Calculated properties

crystal  symmetry  system  functional  remark  result
amorphous In-Ga oxide (In:Ga = 1:1)  -  O atom (bonded to 1 In and 2 Ga; 1.98 Å from the defect) at an O vacancy (charge +2; the missing O was bonded to 2 In and 1 Ga; nearest metals In at 2.1 Å, In at 2.7 Å, Ga at 3.0 Å, Ga at 3.1 Å and Ga at 3.2 Å)  r²SCAN  such values missed their lab check; a learned potential made the glass; includes a lasting rearrangement of the glass  C_Q (e²qQ/h) of ¹⁷O -5.40 MHz; electric field gradient asymmetry parameter 0.86
reactant complex of the gas-phase oxidative addition Ir(EtCp) + H2O → IrH(EtCp)(OH)  -  S = 1  ωB97X-D3(BJ)  -  entropy minus the summed entropies of the isolated reactants, all at 1 bar and 298 K -139.7 J/(mol K); sum of Hirshfeld atomic charges Σq over the fragment from reactant 1 -0.23 e; total spin population on the atoms of the first reactant 1.93
the product complex of the gas-phase reaction Si(CH3)3(NHSi(CH3)3) + Si(OH)(NH2)3 → Si(CH3)3(OSi(NH2)3) + Si(CH3)3(NH2)  -  singlet; second reactant: a molecular model of a silanol on nitride; surface modeled: silicon nitride  ωB97X-D3(BJ)  -  entropy minus the summed entropies of the isolated reactants, all at 1 bar and 298 K -183.3 J/(mol K); sum of Hirshfeld atomic charges Σq over the fragment from reactant 1 0.08 e
H_i in low-density a-InGaZnO$_4$ (ρ = 5.24 g/cm³)  -  q = +1, O–H group with O–Zn = 1.91, 1.95 Å and H···O = 2.33 Å to the next O  r²SCAN  a learned potential made the glass; this method's wavenumbers just missed their lab check  harmonic O-H stretching frequency 3688 cm^-1; O–H bond distance 0.968 Å; Bader charge of H 0.60 e
Ge3≡Ge• dangling bond near the GeO$_2$/Ge(001) interface  -  0.9 Å into the Ge from interface 1, total charge 0, reaction: Ge• + HF → Ge-F + H  LC-ωPBE + transition-state theory with a kT/h prefactor  one path at one site in one model; a route with other bond changes is lower; more than one step, with one saddle converged; not checked against measurements  log10 of the ZPE-corrected forward rate constant in s⁻¹ at 125 °C -4.5; log10 of the ZPE-corrected forward rate constant in s⁻¹ at 400 °C 2.8
the reaction Ru(cymene)(chd)(g) + 21 CH3OH(g) → Ru(s) + 21 HCHO(g) + 16 CH4(g)  -  chd: 1,3-cyclohexadiene, cymene: p-cymene  CCSD(T) with measured sublimation enthalpies  -  enthalpy of reaction at 298 K 6.35 eV
3-atom Co cluster on the Ti(0001) surface  -  most stable configuration found, no reaction with the surface  r2SCAN+rVV10  this method missed its lab check; the slab's magnetism may be an artefact; its magnetic state differs between methods  binding energy per atom relative to isolated adatoms (positive = bound) 0.28 eV; adatom detachment energy (one atom, final state an isolated adatom) 0.38 eV; E$_b$ = (E$_{slab}$ + n E$_{atom}$ − E$_{cluster}$/slab)/n 4.43 eV
α-PdCl2(110)  -  reaction Pd* + 2 Cl* + CO(g) → Pd vacancy + PdCl2(CO)(g) at a top Pd atom (originally bonded to 4 Cl), 1.55 nm² cell  r2SCAN+rVV10  not checked against measurements  ΔE$_{rxn}$ per atom removed (overall reaction) 3.40 eV
short-circuited Ru(0001)/Pca2_1-Hf$_{0.5}$Zr$_{0.5}$O$_2$(111)/Ru(0001) heterostructure  -  6 cation planes thick, ordered alloy, hcp Ru strained to fit the film, abrupt single-domain model, polarization counted from cubic fluorite, with 1 O removed for each outermost cation at its top interface, polarized away from the top interface, at the interface that the polarization points toward  r2SCAN+rVV10  not checked against measurements  interlayer spacing between the last cation layer of the film and the first electrode layer 2.79 Å; buckling of the first electrode layer 0.16 Å; Bader charge per unit area of the electrode half nearer the interface -0.89 e/nm²; ⟨q$_{Bader}$⟩ of the film's outermost O atoms -1.27 e; largest outward offset of the film's O from its terminal cation layer 0.78 Å
reaction 2 Ni(dmap)2(g) + SiH3CH3(g) → Ni2Si(s) + 4 CH3N(CH3)CH2C(CH3)O(g) + 3 H2(g) + CH4(g)  -  dmap: 1-dimethylamino-2-propoxide  r2SCAN+rVV10//rev-vdW-DF2  this method missed its lab check, putting depositions too far uphill  ΔE$_{elec}$ of reaction 0.74 eV; Gibbs free energy of reaction at 200 °C and 1 bar partial pressure of each gas -4.18 eV; Gibbs free energy of reaction at 300 °C and 1 bar partial pressure of each gas -5.06 eV; Gibbs free energy of reaction at 400 °C and 1 bar partial pressure of each gas -5.95 eV
HfZrO4  P-1  interstitial Zn, an ordered alloy  r2SCAN with HSE06 band edges  a lower state may be missing; the host's gap may be too narrow  (+2/0) transition level above the valence band 4.15 eV; (+2/0) transition level below the conduction band 1.23 eV
TaSi2  P6222  Ti on Si's site, rich limits set by the pure elements or spontaneous vacancies, ignoring other compounds  optB86b-vdW on r2SCAN geometries  not checked against measurements  dissolution energy of Ti from bulk Ti (Ta-rich) 0.16 eV; dissolution energy of Ti from bulk Ti (Si-rich) 0.84 eV
α-cristobalite SiO2(101) with 4.9 single silanols per nm²  -  etch step (*O)Si(CH3)3 + HF(g) + NH3(g) → *OH + NH3(g) + SiF(CH3)3(g) (HF breaking the last Si-O back bond, with NH3 as the proton's relay), 1.63 nm² cell  r2SCAN+rVV10  not checked against measurements  coadsorption energy E$_{coads}$ of both reactant molecules (negative = bound) -1.64 eV; ΔE on going from isolated reactants to isolated products at the preferred site among those tested -0.16 eV
gas-phase dissociation SnH3(SMe) → SnH2(SMe) + H  -  -  CCSD(T)//ωB97X-D3(BJ)  not checked against measurements  D_0 3.11 eV
the gas-phase dissociative electron attachment e⁻ + CoBr(CO)2 → CoBr(CO)⁻ + CO  -  -  r2SCAN-D4//ωB97X-D3(BJ)  not checked against measurements  0 K thermochemical threshold energy -0.74 eV
monoclinic ZrO$_2$  P2$_1$/c  Te$_\text{O}$ center, O site surrounded by 3 Zr atoms averaging 2.09 Å away, m$_{tot}$(q = +1) = 1 μB, m$_{tot}$(q = 0) = 0 μB  HISS + one-dimensional multiphonon theory with HSE06 coupling  it has rearranged away from the named sites; one charge is never the lowest (negative U); other routes probably dominate; such values missed their lab check badly, and real capture can be far faster  direct multiphonon electron capture cross-section at 300 K, charge state +1 9.7e-21 cm²
N DB (backed by 2 Si) near the Si(001)/nitrided SiO$_2$ interface  -  1.9 Å into the amorphous SiO2 from interface 2, total charge 0, reaction: N-H + H′2 → N-H′ + HH′  HISS + transition-state theory with a kT/h prefactor  one path at one site in one model; the same calculation in HSE06 missed its lab check  log10 of the ZPE-corrected forward rate constant in s⁻¹ at 125 °C -35.0; log10 of the ZPE-corrected forward rate constant in s⁻¹ at 400 °C -15.2; base-10 logarithm of the reverse rate constant (s⁻¹) including zero-point energy at 125 °C -35.1; base-10 logarithm of the reverse rate constant (s⁻¹) including zero-point energy at 400 °C -15.2
substitutional Sn at a lattice site 4.5 Å below the stepped Rh(211) surface  -  -  RPBE on rescaled rev-vdW-DF2 geometries  the same calculation in rev-vdW-DF2 missed its lab check on pure metals  Sn-for-Rh substitution energy vs. α-Sn(s) and Rh(s) -0.35 eV
wurtzite AlN(0001) film sandwiched between Ti-terminated TiN(111) electrodes under short-circuit conditions  -  12 cation layers thick, rock-salt TiN strained to match the film, abrupt interfaces, single domain  RPBE on r2SCAN+rVV10 geometries  the same calculation in HSE06 missed its lab check; sensitive to spin  electron Schottky barrier height with polarization pointing away from the interface 1.85 eV; n-type Schottky barrier with polarisation pointing towards the interface 2.17 eV; p-type Schottky barrier with polarisation pointing away from the interface 2.50 eV; φ$_{Bp}$ at the interface where P points from the film into the electrode 2.17 eV
hexagonal 4H polymorph of LaLuO$_3$  -  fully optimized at 0 GPa, P31c space group  HSE06 on r2SCAN+rVV10 geometries  not checked against measurements; the 4H hexagonal cell is probably only metastable; the 4H hexagonal cell's phonons weren't tested; 4f levels left out  calculated VBM–CBM gap 5.64 eV
Y$_2$MgCu$_2$  P4/mbm  crystal structure from r2SCAN  r2SCAN + Boltzmann transport with a constant mean free path  this method missed its lab check; the mean Hall coefficient's sign depends on the scattering that is assumed; the bands' parts of the mean Hall coefficient nearly cancel, so unequal scattering could change even its sign  ordinary R$_H$ (B ∥ a, B → 0, 295 K) -0.531 ×10⁻¹⁰ m³/C; low-field ordinary R$_H$ (295 K, H ∥ c) 0.378 ×10⁻¹⁰ m³/C; direction-averaged ordinary low-field Hall coefficient R$_H$ at 295 K (negative for electrons) -0.228 ×10⁻¹⁰ m³/C
elementary step Mo(CH$_3$)I$_3$* + H* → MoI$_3$* + CH$_4$* on Mo(110)  -  -  r2SCAN+rVV10//rev-vdW-DF2  the same calculation in rev-vdW-DF2 missed its lab check; the path may rise further; only an estimate, as no saddle converged  activation energy E$_a$ (reference: reactants adsorbed separately) 1.10 eV
dissociation of adsorbed SiHF$_3$ into SiHF$_2$* and F* on Si-terminated CoSi$_2$(111)  -  -  rev-vdW-DF2  this method missed its lab check  activation energy (E$_a$) relative to the adsorbed reactant state 0.94 eV; transition-state energy relative to the gas-phase reactant 0.74 eV
cluster of 5 Mo atoms on the clean W termination of WC(0001)  -  prior to any reaction with the substrate  RPBE  the same calculation in r2SCAN+rVV10 missed its lab check  energy of the heaped or upright form less the flat-lying form 1.03 eV
gas-phase dissociative electron attachment e⁻ + IrCp(CO)(NH3) → IrCp(CO)⁻ + NH3  -  -  ωB97M-V//ωB97X-D3(BJ)  not checked against measurements  0 K thermochemical threshold energy -0.01 eV
a-In-Zn-O (cation ratio In:Zn = 1:3)  -  Zn atom (bonded to 4 O; 2.98 Å from the defect) at interstitial H (charge -1; as a hydroxyl; nearest metals Zn at 2.0 Å, Zn at 2.2 Å, Zn at 2.6 Å, In at 2.6 Å and Zn at 2.7 Å)  HSE06 on r2SCAN geometries  such values missed their lab check; a learned potential made the glass; it may ionize in a larger cell; metals trap two of the electrons, and in HSE06 such forms are almost never as stable as charge +1  ⁶⁷Zn quadrupolar coupling constant C_Q 33.2 MHz
reaction Ta((CH3)3CN)(NH2)* → Ta((CH3)3CNH)(NH)* on N-terminated ε-TaN(10-11)  -  -  rev-vdW-DF2  this method missed its lab check  activation energy (E$_a$) relative to the adsorbed reactant state 1.94 eV
Ca$_3$Ag$_2$Al$_7$  R$\bar{3}$m  crystal structure from r2SCAN  HSE06  -  product of bulk resistivity and electron mean free path for current along a, with constant mean free path 13.1 ×10⁻¹⁶ Ω m²; ρ₀λ product along c (constant mean free path approximation) 26.4 ×10⁻¹⁶ Ω m²; resistivity times electron mean free path (same λ for all states, from the directional mean of the conductivity) 15.8 ×10⁻¹⁶ Ω m²
free pair of neutral rhodium atoms  -  spin-polarized (unrestricted), lowest state found  scalar-relativistic CCSD(T)  unlike r2SCAN's  N↑ − N↓ at 1.2 Å separation 0.00; N↑ − N↓ at 1.3 Å separation 0.00
two CsCl-type RuAl(110) electrodes joined by 3.2 N atoms per nm²  -  sequence from the lowest layer up, close-packed atomic rows parallel to each other  r²SCAN  this method missed its lab check; an idealized interface; it has moments that may be an artifact; a lower structure may exist  W$_{sep}$ at the weakest cut 4.20 J/m^2
monoclinic Ga$_2$O$_3$  -  N$_\text{i}$ center, charge +2, spin 1/2, about C1 symmetry, nucleus: O with 1 N at 1.35 Å and 2 Ga at 2.00 to 2.21 Å, 1.35 Å from the atom with the most spin  HSE06  -  ¹⁷O A-tensor eigenvalue of smallest magnitude 3.67 MHz; principal component of A(¹⁷O) with the second-largest magnitude 7.33 MHz; largest-magnitude principal value of the ¹⁷O hyperfine tensor -73.1 MHz; A$_{iso}$^core(¹⁷O) 19.6 MHz
rutile TiO$_2$ codoped with 1 In_Ti and 1 F_O per 8 f.u.  -  most stable configuration found, fully relaxed cell, monoclinic Cm, parent rutile axes with a ≤ b, monodomain, constant strain, T = 0 K  PBEsol  the same calculation in r2SCAN+rVV10 missed its lab check; a very soft mode makes the permittivity uncertain along one axis; the cell is polar, so this may be a frozen ferroelectric's response; undoped rutile TiO2 comes out much too soft  mean static dielectric constant ε$_0$ 219; static relative permittivity along the a axis 292; ε$_b$(0) 292; static dielectric constant along c 71.6